First-principles data

Compound; Space group; Case; Theory; Remark; Result
GaInSe2; Cm, no. 8; freestanding sheet, 2 layers thick; r²SCAN+rVV10; -; theoretical band gap 1.65 eV
PdPtSi; I-4m2, no. 119; -; DFT-r2SCAN; -; "a-axis length 4.046 Å; c-axis length 5.636 Å"
In2SeS; P3m1, no. 156; freestanding sheet, 1-layer-thick film; GLLB-SC; -; harmonic average of the effective mass of holes over crystal directions 4.014 m₀
NbInSi2; R3m, no. 160; (11-20) surface, film 6.9 angstroms in thickness; DFT-PBE; -; mean density of states in a window of roughly ±0.2 eV centred on EF 0.490 states/eV per atom
CdZnNF; P3m1; (11-20) surface, 8.5 Å film; DFT-PBE; doubtful: it includes the strain energy of another functional's geometry; E_surf 0.53 J/m²
AlIn4As2Sb3; R3m, no. 160; (11-20) surface, film 9.0 angstroms in thickness; DFT-PBE; -; E_surf 0.37 J/m²
Ti3Al5; Pmmm; neutral Ti vacancy (next to 10 Al and 2 Ti), 32-atom cell; DFT-PBEsol; -; mean density of states in a window of roughly ±0.4 eV centred on EF 0.623 states/eV per atom
Cr3Fe2; C2/m; -; DFT (LDA); -; "a-axis length 11.47 Å; unit cell dimension b 3.911 Å; c-axis length 2.371 Å; density 8.418 g/cm3; nearest-neighbor distance averaged over all atoms 2.364 Å; lattice parameter β (conventional cell) 96.97 °"
W2NbTaS7O; Cm, no. 8; -; DFT-r2SCAN; -; cell volume per atom 18.5 Å3/atom
Ga2In6As7N; Pm, no. 6; -; DFT-PBEsol; doubtful: the cell and its end members may not have kept one structure; energy of mixing ΔE_mix (reference states: In3GaN4 and In3GaAs4, both in space group Pm) 93.32 meV per atom
MoWO6; Pm, no. 6; freestanding sheet, 2 layers thick; vdW-DF; -; cleavage energy 0.37 J/m²
ZnAl2Se4; I-4; neutral Al vacancy (site 1 of 2), 35-atom cell; DFT-r2SCAN; -; "average outward relaxation of the first-neighbor shell around the defect -0.424 Å; maximum displacement of a host atom from its unrelaxed position 0.833 Å"